a-Al2O3 with an OH site density of 7.2 sites/nm², reaction O-H* + SiMe2(tBu)(NMe2) → O-SiMe2(tBu)* + HNMe2 (SiMe2(tBu)(NMe2) = (tert-butyl)(dimethylamino)dimethylsilane), surface cell area 1.11 nm², p = 10 Pa by transition-state theory on optB88-vdW//r²SCAN+rVV10 (remark: r2SCAN+rVV10 missed its lab check on sticking probabilities; one patch of a glass that a learned potential made; the saddle may be that of another motion; the slab has a lower form) => Arrhenius E_a of the reaction from the adsorbed state at 250 °C 1.30 eV, log k (base 10, k in s⁻¹) for the surface reaction from the adsorbed state at 250 °C -1.5, log10 of the reverse rate constant in s⁻¹ at 250 °C -5.5, base-10 logarithm of the reactive sticking coefficient, 250 °C -9.4
bare Mo(110) surface, reaction Mo(PhEt)2 → C16H19Mo* + H* (by C-H scission; Mo(PhEt)2 = bis(ethylbenzene)molybdenum) at a full inhibitor layer of bis(dimethylamino)dimethylsilane (bound by SiMe2(NMe2)2 → SiC6H17N2* + ½ H2; 2.0 per nm²), surface cell area 1.54 nm², p = 10 Pa by transition-state theory on r²SCAN+rVV10 (remark: not checked against measurements; the inhibitors move aside, over an unknown barrier; with estimated vibrations) => Arrhenius E_a of the reaction from the adsorbed state at 250 °C 1.12 eV, log10 of the frequency factor for reaction of the adsorbed molecule in s⁻¹ at 250 °C 12.5, log k (base 10, k in s⁻¹) for the surface reaction from the adsorbed state at 250 °C 1.7, log10 of the reverse rate constant in s⁻¹ at 250 °C 2.5
amorphous Si3N4 film surface with NH2 and NH site densities of 4.3 and 4.3 nm⁻², respectively, reaction N-H* + HfCp(NMe2)3 → N-Hf(C5H5)(NMe2)2* + HNMe2 (HfCp(NMe2)3 = (cyclopentadienyl)tris(dimethylamido)hafnium) at a full inhibitor layer of 1,2,4-triazole (bound by triazole + NH2* → C2H2N3* + NH3; 3.4 per nm²), surface cell area 1.16 nm², p = 10 Pa by transition-state theory on rev-vdW-DF2//r²SCAN+rVV10 (remark: not checked against measurements; an unconfirmed saddle; its edge-sharing tetrahedra may be unusually reactive; one patch of a glass that a learned potential made; the slab has a lower form; with estimated vibrations) => Arrhenius E_a of the reaction from the adsorbed state at 250 °C 0.67 eV, log k (base 10, k in s⁻¹) for the surface reaction from the adsorbed state at 250 °C 6.6, base-10 logarithm of the reactive sticking coefficient, 250 °C -7.8
(0001) surface of wurtzite CoO bearing 5.7 bridging OH groups per square nanometre, representing cobalt native oxide, reaction Ru(EtCp)2 → C14H17Ru* + H* (by C-H scission; Ru(EtCp)2 = bis(ethylcyclopentadienyl)ruthenium) at a full inhibitor layer of acetic acid (bound by AcOH + OH* → C2H3O2* + H2O; 5.7 per nm²), surface cell area 1.40 nm², p = 10 Pa by transition-state theory on rev-vdW-DF2//r²SCAN+rVV10 (remark: not checked against measurements; a higher saddle may lie on the way; this method nearly closes the oxide's gap; with estimated vibrations) => Arrhenius E_a of the reaction from the adsorbed state at 250 °C 2.47 eV, log k (base 10, k in s⁻¹) for the surface reaction from the adsorbed state at 250 °C -10.7, log10 of the reverse rate constant in s⁻¹ at 250 °C 12.1, log10 of the site-normalised forward rate (s⁻¹) at 250 °C, reverse step neglected -20.6